With HSE06, we obtain for BaCuInSn (R3m) a computed band gap of 0.00 eV. With MACE-MPA-0 (machine-learned potential), we obtain for FeNi2MgN (P4/mmm) a volume of 11.3 Å³/atom. With LDA, we obtain for TiW (I4/mmm) a computed band gap of 0.00 eV. Calculations on SnSb2S2Te2 (R3m) with rVV10 yield a lowest optical phonon at the zone centre (negative if imaginary) of 22.63 cm⁻¹.